We ran r2SCAN+rVV10 on SrPb3Br8 [R-3m] and found that its dNN(Pb–Br) is 3.04 Å and its dNN(Sr–Br) is 3.05 Å. We ran r2SCAN+rVV10 on monoclinic MnN2Se2 [C2/m, no. 12] and found that its distance between nearest nitrogen atoms is 1.09 Å and its dNN(Mn–Se) is 2.48 Å. We ran DFT-r2SCAN on tetragonal YNiRhGe2 (yttrium nickel rhodium germanide) [P4/nmm, no. 129] and found that its dNN(Ni–Ge) is 2.33 Å, its dNN(Rh–Ge) is 2.46 Å and its dNN(Y–Ge) is 3.12 Å. We ran DFT-r2SCAN on Fe5Ga3Sn2 [Cmcm] and found that its dNN(Fe–Ga) is 2.42 Å, its distance between nearest iron atoms is 2.63 Å and its dNN(Fe–Sn) is 2.63 Å. We ran r2SCAN+rVV10 on triclinic C10H6Cl4CuF2N2 [P-1, no. 2] and found that its dNN(C–H) is 1.08 Å, its dNN(C–N) is 1.33 Å, its dNN(C–F) is 1.34 Å, its dNN(C–Cl) is 1.72 Å, its dNN(Cu–N) is 2.03 Å and its dNN(Cu–Cl) is 2.26 Å. We ran r2SCAN+rVV10 on tetragonal FrNaPo [P4/nmm, no. 129] and found that its dNN(Na–Po) is 3.23 Å and its dNN(Fr–Po) is 4.02 Å. When trigonal TiV3Ga2C2 (titanium vanadium gallium carbide) [P3m1, no. 156] is calculated with DFT-r2SCAN, the dNN(V–C) is 2.02 Å, the dNN(Ti–C) is 2.08 Å and the dNN(V–Ga) is 2.70 Å. When LiCaSb [Pnma] is calculated with DFT-r2SCAN, the dNN(Li–Sb) is 2.79 Å and the dNN(Ca–Sb) is 3.20 Å. When monoclinic C6H8NO3P [P21, no. 4] is calculated with r2SCAN+rVV10, the dNN(H–O) is 1.02 Å, the dNN(H–N) is 1.05 Å, the dNN(C–H) is 1.08 Å, the distance between nearest carbon atoms is 1.39 Å and the dNN(P–O) is 1.51 Å. We ran r2SCAN+U on monoclinic CsFePaO5 (cesium iron protactinium oxide) [C2/c, no. 15] and found that its dNN(Fe–O) is 1.80 Å, its dNN(Pa–O) is 2.12 Å and its dNN(Cs–O) is 2.83 Å. We ran DFT-r2SCAN on Ag7Te6F31 [P1] and found that its dNN(Te–F) is 1.91 Å and its dNN(Ag–F) is 2.32 Å. We ran r2SCAN+rVV10 on Rb2Ce2CdSe6 [C2/m] and found that its dNN(Ce–Se) is 2.85 Å, its dNN(Cd–Se) is 2.86 Å and its dNN(Rb–Se) is 3.42 Å. We ran DFT-r2SCAN on tetragonal Zr4MnZn3 intermetallic [P4/mmm, no. 123] and found that its dNN(Zr–Zn) is 2.87 Å and its dNN(Zr–Mn) is 2.89 Å. When monoclinic K2Na2ThO4 (potassium sodium thorium oxide) [C2/m, no. 12] is calculated with DFT-r2SCAN, the dNN(Th–O) is 2.28 Å, the dNN(Na–O) is 2.31 Å and the dNN(K–O) is 2.71 Å. We ran DFT-r2SCAN on Na3In3RhO8 [R-3m] and found that its dNN(Rh–O) is 2.02 Å, its dNN(In–O) is 2.18 Å and its dNN(Na–O) is 2.42 Å. We ran DFT-r2SCAN on Sr2Pd3SnGe4 [P-4m2] and found that its dNN(Pd–Ge) is 2.48 Å, its dNN(Sn–Ge) is 2.74 Å and its dNN(Sr–Ge) is 3.31 Å.